The band of the bend of GeH bonded to three Ge (2 modes per cell) beside the reacting site before the step GeH4(g) → GeH3* + H* (at two bonded surface atoms (bare Ge and bare Ge)) on otherwise H-covered Ge(110) (1.4 nm² cell) was studied in r²SCAN+rVV10, where its intensity-weighted centroid of the harmonic frequencies equals 579 cm^-1 and its ω_harm (D in place of H) equals 413 cm^-1.

Within r²SCAN+rVV10, the band of the skeletal bend at N bonded to two C and Si (mixed with the skeletal bend at Si bonded to two C, N and O; rock of CH3 bonded to C; one mode per cell) at the reacting site after the step O-H* + SiMe3(NEt2) → O-SiMe2(NEt2)* + CH4 on α-cristobalite SiO2(101) with 4.9 single silanols per nm² (1.6 nm² cell) (remark: such values missed their lab check in r2SCAN+rVV10; the product may have lower forms) is found to have an ω_harm of 512 cm^-1 and an ω_harm (D in place of H) of 451 cm^-1.